Simulation summary

When Ba2SmCu3O6 in P4/mmm, tetragonal is calculated with r2SCAN+U, the field gradient Vzz (Ba) is 14.2 ×10²¹ V/m², the field gradient's asymmetry (Ba) is 0.00, the quadrupole coupling size (Ba) is 81.0 MHz and the highest NQR line (Ba) is 40.5 MHz.
When Mg2Zn2Ga3 in C2/m is calculated with r2SCAN meta-GGA, the unscreened plasma energy of free electrons is 8.09 eV, the least unscreened plasma energy over polarisations is 5.89 eV, the lowest plasmon is 12.93 eV, the plasmonic quality −ε1/ε2 at 633 nm is 0.99, the sunlight absorbed by an opaque piece is 18 % and the daylight through a 10 nm film is 12 %.
When Tl3YAc2S6 in C2/m, monoclinic is calculated with r2SCAN+rVV10, the electrons per atom (filled shells, Tl 6s) is 1.9, the band centre from the valence band top (filled shells, Tl 6s) is -4.28 eV, the electrons per atom (filled shells, Tl 6p) is 0.9, the electrons per atom (filled shells, Y 4d) is 1.7, the electrons per atom (filled shells, Ac 6d) is 1.8 and the electrons per atom (filled shells, Ac 5f) is 0.5.
We ran r2SCAN meta-GGA on TaCr4Al in F-43m, cubic and found that its wavelength (dip in reflectance) is 570 nm and its reflectance (dip in reflectance) is 62 %.
We ran HSE06 hybrid DFT on boyleite (ZnSO4·4H2O) and found that its calculated least direct gap is 6.94 eV and its calculated band gap with spin-orbit coupling is 6.92 eV.
We ran r2SCAN meta-GGA on Ca2Pd4SbAs3 in P-4m2, tetragonal and found that its interband ε2 (3 eV) is 7.5 and its interband ε2 (5 eV) is 7.5.
When Y-123 (yttrium barium copper oxide) is calculated with r2SCAN meta-GGA, the states at the Fermi level per eV per atom of its element (Ba 5d) is 0.014, the states at the Fermi level per eV per atom of its element (Y 4d) is 0.009, the states at the Fermi level per eV per atom of its element (Cu 3d) is 0.32 and the states at the Fermi level per eV per atom of its element (O 2p) is 0.19.
When CeAgSi2 in Cmcm, orthorhombic is calculated with r2SCAN meta-GGA, the states at the Fermi level per eV per atom of its element (Ce 5d) is 0.33, the states at the Fermi level per eV per atom of its element (Ce 4f) is 0.68, the states at the Fermi level per eV per atom of its element (Ag 4d) is 0.052 and the states at the Fermi level per eV per atom of its element (Si 3p) is 0.18.